| Crystal | Space group | Case | Theory | Unit-cell edge length a [Å] | Lattice constant c [Å] | Calculated density [g/cm3] | Mean nearest-neighbour distance [Å] | Smallest first-neighbour distance of niobium [Å] | Largest Nb–ligand distance in the first coordination shell [Å] |
|---|---|---|---|---|---|---|---|---|---|
| NbWCo6 | P-6m2 | +1.2% biaxial strain in the (0001) plane | PBEsol | 5.127 | 4.032 | 11.40 | 2.467 | 2.549 | 2.564 |